First-principles data

We ran r2SCAN+D3(BJ) on Hf2GeSiO8 (space group I-4, No. 82) and found that its formation energy is -3.15 eV atom⁻¹.